First-principles data

[PET-OMat-S+D3(BJ) (machine-learned potential)] Bi2In2GaSbSe9 [#8] (remark: doubtful: the cell and its end members may not have kept one structure): mixing energy relative to Bi2In2Sb2Se9 and Bi2In2Ga2Se9 in the C2/m structure = -1.812 meV/atom